Ti (titanium) (No. 194), Rh diffusing by the vacancy mechanism, substitutional on the Ti site, paired with V_Ti
functional: r2SCAN
magnetic moment of the rhodium atom in the minimum-energy configuration: 0.02 μ_B
ground-state relaxation volume: -11.9 Å³
nearest rhodium-titanium separation in the lowest-energy state: 2.62 Å